DFT results

With r2SCAN+rVV10, we obtain for Pb2In3PaSe6 [C2/m] a volume of 29.5 Å³ per atom.